Calculated properties

We ran PBE+D3 on a MgHgSe2(11-20) slab (P3m1, trigonal) (4.3 Å film) (remark: doubtful: it includes the strain energy of another functional's geometry) and found that its surface formation energy is 0.39 J m⁻².

We ran LDA on a ScInO3(0001) slab (R-3, rhombohedral) (9.7 Å film) (remark: doubtful: it includes the strain energy of another functional's geometry) and found that its surface formation energy is 1.30 J m⁻².

We ran MACE-MPA-0 (machine-learned potential) on a full-Heusler Co2MnGa(110) slab (8.0 Å film) and found that its surface formation energy is 1.98 J m⁻².

When a rhombohedral Bi(0001) slab (7.7 Å film) is calculated with PBE (remark: doubtful: it includes the strain energy of another functional's geometry), the surface formation energy is 0.12 J m⁻². Experimentally, Bi (phase not stated) has a mean surface energy of 0.55 J/m² (523 K, approximate value).

When a Pt2Mo-type VNi2(001) slab (Immm, orthorhombic) (7.5 Å film) is calculated with PBE (remark: doubtful: it includes the strain energy of another functional's geometry), the surface formation energy is 2.95 J m⁻².

When a Nd2CuO4(100) slab (I4/mmm, tetragonal) (5.8 Å film) is calculated with PBEsol, the surface formation energy is 1.20 J m⁻².

When a BaSeS(010) slab (Cc, monoclinic) (9.8 Å film) is calculated with r2SCAN (remark: doubtful: it includes the strain energy of another functional's geometry), the surface formation energy is 0.58 J m⁻².

We ran MACE-MPA-0 (machine-learned potential) on a defect stannite ZnIn2Se4(101) slab (5.2 Å film) and found that its surface formation energy is 0.33 J m⁻².

We ran PET-OMat-S (machine-learned potential) on the (001) surface of Ru2GeSi (P21) (14.5 Å film) and found that its surface formation energy is 2.03 J m⁻².

We ran r2SCAN on a FeCoPd2(110) slab (Pmmm, orthorhombic) (4.4 Å film) (remark: doubtful: it includes the strain energy of another functional's geometry) and found that its surface formation energy is 1.68 J m⁻².

We ran PBEsol on a NiCuAl(11-20) slab (P3m1, trigonal) (6.6 Å film) and found that its surface formation energy is 1.70 J m⁻².

When a CrFeCoSi(110) slab (F-43m, cubic) (4.0 Å film) is calculated with PBE, the surface formation energy is 2.27 J m⁻².

We ran LDA on the (001) surface of LiGaO2 (P41212) (9.6 Å film) (remark: doubtful: it includes the strain energy of another functional's geometry) and found that its surface formation energy is 1.80 J m⁻².

When the (11-20) surface of Ag2CuIn (P3m1) (8.9 Å film) is calculated with PBE (remark: doubtful: it includes the strain energy of another functional's geometry), the surface formation energy is 0.46 J m⁻².

We ran SevenNet-0 (machine-learned potential) on a Ga5PAs2Sb2(11-20) slab (R3m, rhombohedral) (8.2 Å film) and found that its surface formation energy is 0.42 J m⁻².

When a Ga2Ta3(100) slab (P4/mbm, tetragonal) (10.2 Å film) is calculated with PBEsol, the surface formation energy is 2.96 J m⁻².

When the (010) surface of NaNO2 (Imm2) (8.2 Å film) is calculated with r2SCAN (remark: doubtful: it includes the strain energy of another functional's geometry), the surface formation energy is 0.41 J m⁻².

We ran PBEsol on a wurtzite AlN(10-10) slab (P63mc, hexagonal) (5.4 Å film) (remark: doubtful: it includes the strain energy of another functional's geometry) and found that its surface formation energy is 2.13 J m⁻².

We ran SevenNet-0 (machine-learned potential) on a TiNbN2(11-20) slab (P-6m2, hexagonal) (8.7 Å film) and found that its surface formation energy is 2.39 J m⁻².

When a LaAlGe(110) slab (I41md, tetragonal) (4.6 Å film) is calculated with PBEsol, the surface formation energy is 1.14 J m⁻².

When a Hf2CH(11-20) slab (R-3m, rhombohedral) (6.5 Å film) is calculated with SevenNet-l3i5 (machine-learned potential), the surface formation energy is 1.77 J m⁻².

We ran r2SCAN on a HfSi2C3(110) slab (Cmc21, orthorhombic) (5.0 Å film) and found that its surface formation energy is 2.27 J m⁻².

We ran PBE on a PtNiGe2(010) slab (P21/m, monoclinic) (5.4 Å film) (remark: doubtful: it includes the strain energy of another functional's geometry) and found that its surface formation energy is 1.27 J m⁻².

We ran PBE on a wurtzite CdS(10-10) slab (P63mc, hexagonal) (18.1 Å film) and found that its surface formation energy is 0.33 J m⁻².